{"formula": "hexagonal Pd2Ge", "sg": "P-62m", "xc": "rVV10", "net spin moment [μ_B/atom]": 0.00}
{"formula": "rock-salt GdN", "xc": "PBE0", "net spin moment [μ_B/atom]": 3.50, "measured": "saturation moment per atom = 3.3 μB (0 K)"}